First-principles data

crystal	symmetry	case	method	remark	result
monoclinic Sc6As3Te2Se	C2/m, no. 12	-	PET-MAD-S 1.6 (machine-learned potential)	-	cell volume per atom 22.1 Å³/atom
cubic PbNbO3	Pm-3m, no. 221	-	AM05	-	average DOS within approximately ±0.2 eV of the Fermi level 0.398 states/eV per atom
monoclinic KSeO2F	P21/m, no. 11	-	GW (G₀W₀@r²SCAN)	-	calculated direct gap E_g,dir 7.143 eV
zinc-blende SiGe	F-43m	+3.6% uniaxial strain along [001], other dimensions held	r2SCAN	-	lowest optical phonon frequency at Γ (imaginary shown as negative) 399.6 cm-1
monoclinic Sr4Y3Sc5O16	Pm, no. 6	-	HSE12s	-	calculated VBM–CBM gap 5.49 eV
TiCoIrAl	Pmmm	on the lattice of TiCoNiAl	PBEsol	-	magnetization M 0.17 μ_B/atom
hexagonal BaAuAs	P-6m2, no. 187	-	PET-OMat-S (machine-learned potential)	-	single-crystal elastic constant C44 19.86 GPa; ν_H 0.287; longitudinal wave velocity of the polycrystalline aggregate 3.333 km s⁻¹; transverse sound velocity v_t of the polycrystalline aggregate 1.823 km s⁻¹; Debye characteristic temperature from elastic data 198.2 K
rhombohedral In2BiSe	R-3m, no. 166	-	HSE06	without LO-TO splitting	top zone-centre optical mode 113 cm-1